DFT results

formula & symmetry & method & result \\
\hline
Sc2SnGeSb2Te8 & C222 & PET-OMat-S (machine-learned potential) & highest zone-center phonon frequency of the computed cell 214.1 cm-1 \\
AlGaP2 & P-4m2 & PBEsol+D3(BJ) & highest zone-center phonon frequency of the computed cell 448.1 cm-1; AlP–GaP mixing energy (F-43m endmembers as reference) 2.691 meV atom⁻¹ \\
In3Ga3AlBN8 & Cm & PET-MAD-S 1.6 (machine-learned potential) & highest zone-center phonon frequency of the computed cell 1030 cm-1 \\
TeSe11 & C2 & r²SCAN+rVV10 & highest zone-center phonon frequency of the computed cell 243.8 cm-1; alloy formation energy referenced to the P3121 phases of tellurium and selenium 2.554 meV atom⁻¹ \\
Mo2WO9 & Cmmm & PET-OMat-S (machine-learned potential) & highest zone-center phonon frequency of the computed cell 908.2 cm-1 \\
SiGe3 & P-4m2 & GGA-PBE & highest zone-center phonon frequency of the computed cell 382.6 cm-1; alloy formation energy referenced to the Fd-3m phases of silicon and germanium 17.05 meV atom⁻¹ \\